compound, space group, system, method, result
B2 CoAl, Pm-3m, -, LDA, density of states within about 0.4 eV of the Fermi level 0.505 states/eV per atom
Sc3In2Al, P4/mmm, -, rMS-RPBEl, density of states within about 0.4 eV of the Fermi level 0.809 states/eV per atom
Mn2RuAl3, P4/mmm, -, r2SCAN, density of states within about 0.4 eV of the Fermi level 0.435 states/eV per atom; spin polarisation near the Fermi level -25.12 %; largest spin moment on one atom 3.177 μB
WTi3SSe7, P3m1, in the WMo3SSe7 lattice, rVV10, density of states within about 0.4 eV of the Fermi level 0.411 states/eV per atom
Mg4Ag3PtSb4, P-43m, -, r2SCAN, density of states within about 0.4 eV of the Fermi level 0.208 states/eV per atom; highest zone-centre vibration of the computed cell 240.2 cm⁻¹
WNi4, I4/m, -, WC, density of states within about 0.4 eV of the Fermi level 1.013 states/eV per atom
Cr3WSi8, C222, -, LAK, density of states within about 0.4 eV of the Fermi level 0.247 states/eV per atom
antiperovskite Sc3InN, Pm-3m, -, HSE06, density of states within about 0.4 eV of the Fermi level 0.393 states/eV per atom